r2SCAN + SOC predicts that orthorhombic C3H10CdCl2O2S (Pna21, no. 33) has a valence spin splitting of 1 meV and a conduction spin splitting of 0.00 meV.